compound, symmetry, system, theory, remark, result
amorphous indium gallium zinc oxide with an atomic ratio of In:Ga:Zn = 10:1:1, -, "O atom (bonded to 4 In at 2.05 to 2.62 Å), quenched, defect-free, sample ID 3", r2SCAN with semicore states, such values missed their lab check; a learned potential made the glass, ¹⁷O NMR quadrupolar coupling parameter C_Q 3.87 MHz
Fe, Im-3m, "N–vacancy complex, ferromagnetic phase, 5 Fe in the first shell of N, counting vacancy creation, N2 gas as the nitrogen source", PBEsol on rescaled RPBE geometries, not checked against measurements, solution energy without ZPE correction 1.22 eV; ZPE-corrected solution energy (ZPE from RPBE) 1.24 eV
GaSb, F-43m, "shear displacement of 1/6[11-2] across the (111) slip plane, glide set, free-hole concentration of 2×10²⁰ cm⁻³", LDA on r2SCAN geometries, not checked against measurements, "unstable stacking-fault energy, relaxed only along the normal 1075 mJ/m²; GSFE at full slip (normal relaxation only) 45.2 mJ/m²"
SiO2 on polar-face GaN, -, N atom (bonded to 1 Si at 1.80 Å and 3 Ga at 1.94 to 1.97 Å; 0.7 Å into the GaN from the interface at the N face (000-1) of GaN) in a stack, PBEsol ΔSCF on HSE06 geometries, atoms' shifts narrowly missed their lab check; one small model of the interface, N 1s binding energy shift relative to the average inside the GaN layer 0.28 eV; initial-state contribution to the N 1s core-level shift relative to the mean line inside the GaN -0.07 eV; N 1s binding-energy shift due to final-state effects (reference: average line inside the GaN) 0.35 eV
hexagonal BN, -, "C-H pair (C_{N}–H_{i}), at the measured lattice, charge 0, C3v symmetry, atom: the defect's H, with 1 C as neighbours", r2SCAN, -, largest eigenvalue of the on-site force-constant matrix (all other atoms held fixed) 30.6 eV/Å²; second-largest eigenvalue of the single-atom Hessian (all other atoms frozen) 2.04 eV/Å²; on-site force constant along the softest direction (all other atoms fixed) 2.02 eV/Å²; E_ZP(H) − E_ZP(D) in the harmonic approximation 76 meV
clean Pt(111) surface, -, "one impact of a neutral 6.8 eV Xe atom, approach at 30° from perpendicular, extrapolated incoming path passing two first-layer Pt atoms at 1.34 and 1.09 Å, target temperature 0 K, depth increasing inward from the highest host atom", r2SCAN molecular dynamics, "one trajectory, not a mean", distance of the incident particle from the nearest target atom 122.4 fs into the simulation 2.64 angstrom; distance of the incident particle from the nearest target atom 152.4 fs into the simulation 2.58 angstrom; distance of the incident particle from the nearest target atom 210.3 fs into the simulation 3.11 angstrom; distance of the incident particle from the nearest target atom 267.3 fs into the simulation 3.99 angstrom; distance of the incident particle from the nearest target atom 296 fs into the simulation 4.23 angstrom; distance of the incident particle from the nearest target atom 353.5 fs into the simulation 4.80 angstrom
acetic acid (HAc) on a bare (110)-oriented RuAl substrate, -, molecularly adsorbed at 1.00 per nm², r2SCAN+rVV10, -, "energy cost of deforming the surface to its adsorbed geometry 0.20 eV; energy cost of distorting the adsorbate from its free geometry to its adsorbed geometry 2.05 eV; interaction energy between the distorted adsorbate and distorted surface -3.32 eV; E_ads,nl (nonlocal dispersion part of the adsorption energy) -0.37 eV"
a free-standing (10-10) film of 6 cation layers cut from wurtzite (P63mc) AlN, -, "2×1 cell, with 4 H2O taken up on each face per 31 Å² cell", LDA on r2SCAN+rVV10 geometries, not checked against measurements; sensitive to the arrangement of H, magnitude of the vacuum-level offset between the two faces 0.00 eV
clean W(110) surface, -, "reaction Mo(PhEt)2 → C16H19Mo* + H* (by C-H scission; Mo(PhEt)2 = bis(ethylbenzene)molybdenum), 1.13 nm² surface unit cell", RPBE//r2SCAN+rVV10, not checked against measurements; a structure isn't fully relaxed, reaction energy from the separated reactants to the adsorbed products -0.84 eV
amorphous SiO2 with 4.1 OH per nm², -, "reaction O-H* + Hf(NMe2)4 → O-Hf(NMe2)3* + HNMe2 (Hf(NMe2)4 = tetrakis(dimethylamido)hafnium) at a full inhibitor layer of butyl(dimethylamino)dimethylsilane (bound by SiMe2(nBu)(NMe2) + H* → SiC6H15* + C2H7N; 2.1 per nm²), less one molecule per cell,, 1.45 nm² cell", ωB97M-V//r2SCAN+rVV10, not checked against measurements; one patch of a glass that a learned potential made; the slab has a lower form, reaction energy from the separated reactants to the adsorbed products -2.30 eV; overall energy change of reaction from isolated reactants to isolated products -1.72 eV
"wurtzite AlN with 25% Sc on the cation sublattice, the Sc atoms filling neighboring basal planes in turn", -, unstrained single-domain Al36Sc12N48 supercell, HSE06, -, "e33 1.42 C m⁻²; e31 -0.49 C m⁻²; e15 -0.43 C m⁻²; piezoelectric stress constant e31,f of a clamped thin film -1.04 C m⁻²"
an isolated pair of neutral Mo and Pt atoms, -, lowest electronic state found, scalar-relativistic r2SCAN, -, E_HOMO at R = 1.4 Å -3.16 eV; E_HOMO at R = 1.5 Å -3.24 eV; E_HOMO at R = 1.6 Å -3.28 eV; E_HOMO at R = 1.8 Å -3.79 eV; E_HOMO at R = 2 Å -4.20 eV; E_HOMO at R = 2.2 Å -4.49 eV